Within GGA-PBE, hexagonal LiCuSn (P6_3/mmc, no. 194) is found to have a volume per atom of 17 Å^3/atom.
Within linear response in PBEsol, cubic MgCuSn (F-43m, no. 216) is found to have an electron-phonon interaction constant λ of 0.26.
Zn3In2O6 (R3m) was studied in r²SCAN, where its maximum electromechanical coupling coefficient k_t² equals 1.5 %, its maximum longitudinal piezoelectric strain coefficient equals 3.9 pC/N, its highest longitudinal piezoelectric stress constant equals 0.74 C/m2, its maximum piezoelectric voltage constant g33 equals 23.0 mV m/N, its dh equals 2.8 pC/N and its maximum shear piezoelectric coefficient equals 3.9 pC/N.
Within r²SCAN+rVV10, monoclinic CsBTeS (C2/m, no. 12) is found to have a mass per unit volume of 3.62 g/cc, a decomposition energy (negative if stable) of 162 meV atom⁻¹ and a cohesive energy Ec of 3.88 eV atom⁻¹.
rhombohedral molybdenum triboride (R-3m, no. 166) was studied in r²SCAN with the coupling to phonons, where its r2SCAN Sommerfeld coefficient equals 3.57 mJ/(mol K²).
Within r²SCAN+rVV10, tetragonal NaCaP (P4/nmm, no. 129) is found to have a mass per unit volume of 2.30 g/cc, a decomposition energy (negative if stable) of 25 meV atom⁻¹ and a cohesive energy Ec of 3.26 eV atom⁻¹.
Within r²SCAN, ErRhO3 (Pnma) is found to have a bulk modulus of 212 GPa.
Within r²SCAN, rhombohedral caesium lead fluoride is found to have a maximum thickness-shear electromechanical coupling coefficient k² of 28.9 %.
monoclinic Sn2Ta2O7 (Cc, no. 9) was studied in HSE, where its computed band gap equals 2.5 eV.
monoclinic Zn3Be2Te5 (C2, no. 5) was studied in HSE, where its formation energy equals -0.6 eV atom⁻¹.
Ba2OBr2 (Ibam) was studied in r²SCAN, where its magnetic moment equals 0.0 μ_B/atom.
rock-salt dysprosium monoarsenide was studied in r²SCAN, where its mass per unit volume equals 8.07 g/cc, its decomposition energy (negative if stable) equals -295 meV atom⁻¹ and its density of states at the Fermi level equals 0.08 per eV per atom.
tetragonal MgIn2 (I4_1/amd, no. 141) was studied in GGA-PBE, where its computed band gap equals 0.0 eV.
triclinic ordered Cs0.5Na0.5BeCl3 (P1, no. 1) was studied in HSE, where its computed direct band gap equals 7.24 eV.
Within r²SCAN, for the best-conducting or the mean polarisation, Mg2CuAl3 (R-3m) is found to have an energy ħω_pl of the lowest plasma resonance (highest-conductivity or mean polarisation) of 14.59 eV.
tetragonal LiGe (P4/mmm, no. 123) was studied in r²SCAN, harmonic, where its lowest optical phonon frequency ω_opt(Γ) in r2SCAN (< 0 if imaginary) equals 240 cm^-1, its r2SCAN maximum zone-center phonon frequency without the nonanalytic correction equals 357 cm^-1, its softest cell-doubling zone-boundary phonon in r2SCAN (imaginary frequencies given as negative) equals 75 cm^-1, its largest-magnitude imaginary frequency in the r2SCAN phonon spectrum (shown as negative, 0 if none) equals 0 cm^-1, its upper limit of the r2SCAN phonon spectrum equals 397 cm^-1 and its first moment of the normalized r2SCAN phonon density of states equals 212 cm^-1.
Within r²SCAN, of the electrons alone, at long wavelengths, rock-salt CaO (Fm-3m) is found to have a refr. index of 1.877 and a birefringence of 0.000. Measurements on it find a refractive index of 1.8396 (cubic, single crystal, at 589 nm, 298 K).
Within r²SCAN+rVV10 fit to orders, Monte Carlo, alpha-MnS (Fm-3m) (transition: Néel) is found to have an antiferromagnetic ordering temperature T_N by total-energy mapping of 207 K. Experiment gives it a Néel temperature of 165 K (f.c.c., weighted mean of several measurement methods).
trigonal Lu2AgBiTe2 (P-3m1, no. 164) was studied in r²SCAN+rVV10 (remark: without LO-TO splitting), where its highest Γ-point phonon frequency equals 151 cm^-1.
Cs2TeO3 (P321) was studied in HSE, where its computed band gap equals 4.7 eV.
Within r²SCAN+rVV10, rhombohedral SrICl3 (R3m, no. 160) is found to have a volume per atom of 37 Å^3/atom.
Within rev-vdW-DF2, BiTe (P-3m1) is found to have a mass per unit volume of 8.00 g/cc, a decomposition energy (negative if stable) of 6 meV atom⁻¹ and a density of states at the Fermi level of 0.03 per eV per atom. Experimentally, BiTe (P-3m1) has a density of 8.16 g/cm³ (tsumoite, hexagonal).
tetragonal ordered AgIn0.5Ga0.5S2 (I-4, no. 82) was studied in r²SCAN, where its relative coherence contribution to the lattice thermal conductivity at room temperature (r2SCAN) equals 13 %, its mode-averaged phonon linewidth normalized by frequency at room temperature with the r2SCAN meta-GGA equals 3.5 %, its largest eigenvalue of κ_lat (r2SCAN, phonon BTE, T = 300 K) equals 0.80 W/mK, its phonon mean free path at which the normalized cumulative κL reaches 0.5 (BTE with r2SCAN, T = 300 K) equals 14.9 nm, its directionally averaged lattice thermal conductivity κl at room temperature for a monoisotopic composition (Peierls–Boltzmann equation, r2SCAN) equals 0.78 W/mK and its Γ_4ph/Γ_total of heat-carrying phonons at room temperature (r2SCAN, BTE) equals 35 %.
Within anisotropic Eliashberg theory in PBEsol, cubic PaAu2In (Fm-3m, no. 225) is found to have a superconducting critical temperature Tc (anisotropic Migdal–Eliashberg) of 0.0 K.
cubic Pd2HgPb (Fm-3m, no. 225) was studied in r²SCAN, for the best-conducting or the mean polarisation, where its energy ħω_pl of the lowest plasma resonance (highest-conductivity or mean polarisation) equals 10.65 eV.
orthorhombic ordered Sn0.5Si0.5O2 (Cmcm, no. 63) was studied in HSE, where its computed direct band gap equals 4.00 eV and its mass per unit volume equals 4.94 g/cc.
Within an independent-particle absorption spectrum (r²SCAN, shifted to HSE06's gap), tetragonal K2AgPS4 (I-4, no. 82) (gap: HSE06, wavelength: 1064, thickness: 500) is found to have a computed energy of the absorption threshold above the fundamental gap of 0.44 eV, a polarization-dependent absorption edge shift of 0.02 eV, an absorption coefficient at 1064 nm of 0.00 per μm, a theoretical maximum solar cell efficiency for a film 500 nm thick of 0.4 %, a n at 1064 nm of 2.10 and a 1064 nm birefringence of 0.107.
cubic palladium monotelluride (Fm-3m, no. 225) was studied in GGA-PBEsol, where its mass per unit volume equals 9.31 g/cc and its density of states at the Fermi level equals 0.60 per eV per atom. When PdTe (kotulskite, nickeline type, P63/mmc) is measured, the density is 9.18 g/cm³.
Rb3CrN3 (C2/m) was studied in r²SCAN, where its formation energy equals -0.4 eV atom⁻¹.
Within r²SCAN, tetragonal thorium nitride bromide (P4/nmm, no. 129) is found to have a maximum Brillouin figure of merit n⁷p²/(ρv) of 872 10⁻⁹ m² s/kg, a pressure derivative of the average refractive index (dn/dP) of 117.86 10⁻³ per GPa, a largest stress-optical coefficient of 130.05 per TPa and a maximum M2 (longitudinal acoustic mode) of 1045.86 10⁻¹⁵ s³/kg.
Within r²SCAN, tetragonal Y4S5 (I4/m, no. 87) is found to have a magnetic moment of 0.0 μ_B/atom.
Within GGA-PBEsol, tetragonal LaGa2Al2 (I4/mmm, no. 139) is found to have a ρ(300 K) of 18 μΩ cm.